Simulation summary

crystal & theory & remark & reaction energy (each species adsorbed separately) [eV] \\
\hline
loss of one H atom from adsorbed CH2CNHCH to the Co/Si-terminated CoSi(100) surface, leaving CH2CNHC* and H* & optB88-vdW//rev-vdW-DF2 & not checked against measurements & 0.74 \\
formation of surface-bound EtCp and one O adatom from the adsorbed ring species cyclo[C(CH2CH3)CHCH(O)CHCH] on Ru(10-11) & r2SCAN+rVV10//rev-vdW-DF2 & not checked against measurements & -1.32 \\